At the DFT (r2SCAN) level, neutral platinum on the tungsten site in MoPt2-type WPt2 (calculated in a cell of 27 atoms) shows a DOS within ~0.4 eV of E_F of 0.579 states/eV per atom.